crystal, symmetry, case, theory, remark, total magnetic moment per cell [μB], maximum site-projected spin moment [μB]
ZnKP, "P6_3/mmc, hexagonal", "Se atom occupying a P lattice site (SeP), 1 in 8", HSE06 hybrid DFT, doubtful, 0.500, 0.021